elementary step Ni(PF3)4* + * → Ni(PF3)3* + PF3* on Al-terminated Ni2Al3(10-11) by RPBE//rev-vdW-DF2 (remark: this method puts whole depositions too far uphill; an adsorbate has partly split) => reaction energy with each species adsorbed separately -1.64 eV
reaction Ru(EtCp)* → Ru* + (EtCp)* on Al/Ru-terminated RuAl(110) by RPBE//rev-vdW-DF2 (remark: this method puts whole depositions too far uphill) => reaction energy with each species adsorbed separately 1.40 eV